Crystal; Case; Method; Remark; ΔE, separated reactants → adsorbed products [eV]
clean (0001) surface of ruthenium; "reaction [C2H5O]* + Ru(dmbd)(CO)3 → [C2H5O]Ru(dmbd)(CO)2* + CO (Ru(dmbd)(CO)3 = tricarbonyl(2,3-dimethylbutadiene)ruthenium) at a full inhibitor layer of ethanol (bound by EtOH → C2H5O* + ½ H2; 5.7 per nm²), 1.57 nm² surface unit cell"; optB88-vdW//r²SCAN+rVV10; "not checked against measurements; other bonds change too"; 1.16